Computed values

Formula	Space group	Functional	Total energy with respect to the C2221 structure [meV atom⁻¹]
silica	#141	PBEsol	133.4